Simulation summary

crystal & symmetry & system & experiment & functional & remark & formation energy [eV per atom] \\
\hline
LiCaMgSiN3 & C2/m & - & - & LDA & doubtful: it includes the strain energy of another functional's geometry & -1.29 \\
Ag$_{4}$C$_{4}$N$_{4}$TeS$_{3}$ & Pm & - & - & r2SCAN & - & 0.22 \\
Cu$_{3}$Sn & I4/mmm & - & Cu3Sn (ε): formation enthalpy -30 kJ/mol & r2SCAN+SOC & - & 0.07 \\
WMoSSe$_{3}$ & Pm & freestanding sheet, layer count 1 & - & PET-OMAD-S+D3(BJ) (machine-learned potential) & - & -0.58 \\
Al$_{8}$C$_{2}$S$_{3}$O$_{5}$ & P1 & - & - & r2SCAN & - & -1.87 \\
Sr$_{2}$CaAsPO$_{8}$ & R3m & - & - & PBEsol & - & -2.66 \\
SrPd2Al & P63/mmc & - & - & r2SCAN & - & -0.78 \\
Y$_{2}$ScIn$_{3}$Se$_{6}$ & C2/m & - & - & r2SCAN & - & -1.46 \\